Simulation summary

ScAgSe2 [I41/amd, No. 141], -2% uniaxial strain parallel to [110] by DFT (PBE) → strain energy 1.532 meV per atom, applied uniaxial stress (σ > 0 for tension) -1.069 GPa